Computed values

BaTeSe [Imm2] | PET-MAD-S 1.6 (machine-learned potential) | formation energy from the elements -1.5 eV atom⁻¹
HgPtCl6 [C2/m], free-standing 2D crystal, 1 monolayer | SCAN+rVV10 | formation energy from the elements -0.6 eV atom⁻¹